Computed values

Crystal; System; Functional; Remark; Result
Pd_Ta in a-Ni50Ta50; mean across local environments, one per site; PBEsol on r²SCAN geometries; "not checked against measurements; a learned potential made the glass; only 2 sites gave a value"; substitution energy with bulk Pd and bulk Ta as reference states -0.57 eV
single Pd dopant replacing a host atom 4.0 Å under the Rh(110) surface; -; RPBE on rescaled rev-vdW-DF2 geometries; the same calculation in rev-vdW-DF2 missed its lab check on pure metals; "ΔE_sub (Pd from Pd(s), Rh to Rh(s)) 0.28 eV; E_seg (vs. equivalent site 5.2 Å deep, negative when this site is preferred) -0.01 eV"
Pd in place of one Mo atom 1.7 Å below the Si-terminated hexagonal MoSi2(10-11) surface; -; r²SCAN+rVV10 on rescaled rev-vdW-DF2 geometries; the same calculation in rev-vdW-DF2 missed its lab check on pure metals; "ΔE_sub (Pd from Pd(s), Mo to Mo(s)) 0.78 eV; E_seg (vs. equivalent site 4.6 Å deep, negative when this site is preferred) -0.75 eV"
Rh in place of one Si atom 1.4 Å below the Si-terminated MnP-type RhSi(011) surface; axes b < a < c; RPBE on rescaled rev-vdW-DF2 geometries; the same calculation in rev-vdW-DF2 missed its lab check on pure metals; "ΔE_sub (Rh from Rh(s), Si to Si(s)) 2.76 eV; E_seg (vs. equivalent site 4.2 Å deep, negative when this site is preferred) -0.45 eV"
Sn on Ta's site in amorphous TaB2; mean over sites; PBEsol on r²SCAN geometries; "not checked against measurements; a learned potential made the glass"; substitution energy with bulk Sn and bulk Ta as reference states 4.50 eV
Au on Ru's site in amorphous Ru72B28; mean over sites; RPBE on r²SCAN geometries; "not checked against measurements; a learned potential made the glass"; substitution energy with bulk Au and bulk Ru as reference states 1.10 eV
Ta on Ru's site in amorphous Ru70Ta30; mean over sites; PBEsol on r²SCAN geometries; "not checked against measurements; a learned potential made the glass"; substitution energy with bulk Ta and bulk Ru as reference states 0.00 eV
W in place of one Si atom in the top plane of the Si/Ti-terminated TiSi(210) surface; axes b < c < a; rev-vdW-DF2; this method missed its lab check on pure metals; "ΔE_sub (W from W(s), Si to Si(s)) 3.37 eV; E_seg (vs. equivalent site 5.0 Å deep, negative when this site is preferred) 0.20 eV"